DFT results

Calculations on O_i near the SiO2/Si0.5Ge0.5(001) interface, Si0.5Ge0.5 coherently strained to Si (1.0 Å into the Si0.5Ge0.5 from interface 2, bonded to 2 Si at charge 0) with r2SCAN (remark: one site in one model; shallow levels aren't counted) yield a stable charge across the gap of Si0.5Ge0.5 of 0.00 e.